DFT results

crystal & space group & method & remark & ΔE$_{mix}$ vs. P4/mmm ZrHfN$_2$ and P4/mmm ZrHfC$_2$ [meV/atom] \\
\hline
Zr2Hf2C3N & I4/mmm & WC & doubtful: it includes the strain energy of another functional's geometry & -43.94 \\